DFT results

When the reaction AsH3(g) → AsH2* + H* (dissociative adsorption) at the two atoms of one dimer (bare Si and bare Si) on otherwise Br-passivated Si(001)-2×1 surface (2.36 nm² cell) is calculated with transition-state theory on HSE06-D3(BJ)//r2SCAN+rVV10 with a CCSD(T) cluster correction (remark: r2SCAN+rVV10 missed its lab check on barriers), the common logarithm of the barrier-crossing frequency per free site, in s⁻¹, from the gas at 1 Torr and 800 °C is 4.4, the common logarithm of the barrier-crossing frequency per free site, in s⁻¹, from the gas at 1 Torr and 1000 °C is 4.1, the log10(k/s⁻¹) from the adsorbed state at 400 °C is 7.9, the log10(k/s⁻¹) from the adsorbed state at 600 °C is 9.0, the log10(k/s⁻¹) from the adsorbed state at 800 °C is 9.7 and the log10(k/s⁻¹) from the adsorbed state at 1000 °C is 10.2.
When the reaction O-Hf(C5H5)(NMe2)2* + O3 → O-Hf(NMe2)2(C5H5O3)* (oxidant's insertion; following O-H* + HfCp(NMe2)3 → O-Hf(C5H5)(NMe2)2* + HNMe2; the grafted Hf is bonded to one O of the surface) on α-cristobalite SiO2(101) terminated by 4.9 non-geminal single silanol groups per nm² (1.63 nm² cell) is calculated with transition-state theory on RPBE//r2SCAN+rVV10 (remark: not checked against measurements; a lower path may exist; a spin crossing wasn't calculated; one determinant describes ozone poorly), the common logarithm of the barrier-crossing frequency per free site, in s⁻¹, from the gas at 1 Torr and 100 °C is -5.5, the common logarithm of the barrier-crossing frequency per free site, in s⁻¹, from the gas at 1 Torr and 200 °C is -4.1, the common logarithm of the barrier-crossing frequency per free site, in s⁻¹, from the gas at 1 Torr and 300 °C is -3.2 and the common logarithm of the barrier-crossing frequency per free site, in s⁻¹, from the gas at 1 Torr and 400 °C is -2.5.
When the etch step (*Ge)2SiCl2 + HCl(g) → (*Ge)SiCl3 + *GeH (HCl breaking the Si-Ge back bond; once the site has reacted with 1 Cl2) on Cl/Si0.5Ge0.5(100)-(2×1) at a coverage of one Cl on each dimer atom (at the Si that starts bonded to Cl at 2.03, Cl at 2.09, Ge at 2.37 and Ge at 2.43 Å, whose 2.37 Å bond breaks, 1.22 nm² cell) is calculated with transition-state theory on HSE06-D3(BJ)//r2SCAN+rVV10 with a ωB97M-V cluster correction (remark: r2SCAN+rVV10 missed its lab check on barriers; a lower path may exist; includes the strain of a crowded layer; one random arrangement of the alloy; other bonds change too), the log10 of the elementary-step rate per free surface site in s⁻¹ from the gas at p = 1 Torr and T = 25 °C is -28.3, the log10 of the elementary-step rate per free surface site in s⁻¹ from the gas at p = 1 Torr and T = 250 °C is -15.2, the log10 of the elementary-step rate per free surface site in s⁻¹ from the gas at p = 1 Torr and T = 600 °C is -8.1, the log10(k/s⁻¹) for barrier crossing from the adsorbed state at 25 °C is -21.8 and the log10(k/s⁻¹) for barrier crossing from the adsorbed state at 250 °C is -7.8.